Simulation summary

Formula & Space group & Case & Functional & Result & experimental value \\
\hline
CaMnN2 & No. 194 & AFM, alternating (10-10) planes & DFT-PBE & ρ 4.707 g/cc; mean distance to the closest neighbouring atom 2.139 Å & - \\
ordered Hf0.75Ti0.25O2 & No. 47 & - & DFT (LDA) & ρ 8.565 g/cc; mean distance to the closest neighbouring atom 2.006 Å & - \\
Hf2N2O & No. 36 & - & DFT-PBE & ρ 6.554 g/cc; mean distance to the closest neighbouring atom 1.986 Å; a 10.92 Å; length of lattice vector b 6.382 Å; unit-cell parameter c 5.829 Å; mean Hf-site bond distance (CN = 4) 2.025 Å & - \\
RbN2 & No. 139 & - & DFT-PBEsol & ρ 3.006 g/cc; mean distance to the closest neighbouring atom 1.726 Å; a 4.283 Å; unit-cell parameter c 6.836 Å; mean Rb-site bond distance (CN = 10) 3.034 Å & - \\
B2 NiGa & No. 221 & - & DFT-PBEsol & ρ 8.980 g/cc; mean distance to the closest neighbouring atom 2.489 Å; a 2.874 Å; mean Ga-site bond distance (CN = 8) 2.489 Å & a = 2.88 Å (CsCl type) \\
ordered Zr0.25Hf0.75Si & No. 25 & - & DFT-PBEsol & ρ 8.981 g/cc; mean distance to the closest neighbouring atom 2.721 Å; a 3.880 Å; length of lattice vector b 7.652 Å; unit-cell parameter c 4.603 Å; mean Hf-site bond distance (CN = 10) 2.886 Å & - \\
RhIrAl2 & No. 123 & - & DFT-PBE & ρ 10.64 g/cc; mean distance to the closest neighbouring atom 2.606 Å; a 4.265 Å; unit-cell parameter c 2.996 Å; mean Ir-site bond distance (CN = 8) 2.606 Å & - \\
Ba2TiTaO6 & No. 123 & - & DFT-PBEsol & ρ 7.581 g/cc; mean distance to the closest neighbouring atom 2.165 Å; a 4.032 Å; unit-cell parameter c 8.078 Å; mean Ti-site bond distance (CN = 6) 2.023 Å & - \\